Computed values

With r2SCAN, we obtain for CaAu [Cmcm] a ħω_ph at 50% of cumulative ρ(77 K) of 7.2 meV. With r2SCAN, we obtain for TaN [I41md] (at 600 K) a third-order force as a percentage of the second-order force for classical thermal displacements of 12, a four-phonon percentage of the total scattering rate of heat-carrying phonons of 35 and a Wigner coherence term as a percentage of total κL of 0.00. With r2SCAN, we obtain for PdF4 [Fdd2] an upper limit of the phonon spectrum of 687 cm^-1, a highest zone-center longitudinal optical phonon frequency of 687 cm^-1, an average phonon frequency of 322 cm^-1, a Debye temperature from the mean phonon frequency of 617 K, a max. phononic bandgap width of 80 cm^-1 and a vibrational zero-point energy of 59.9 meV per atom. Calculations on MoWSr2O6 [P21/c] with r2SCAN+U yield an rms atomic displacement of strontium per Cartesian direction at 298 K of 0.084 Å, an rms atomic displacement of tungsten per Cartesian direction at 298 K of 0.052 Å, an rms atomic displacement of molybdenum per Cartesian direction at 298 K of 0.053 Å and an rms atomic displacement of oxygen per Cartesian direction at 298 K of 0.087 Å.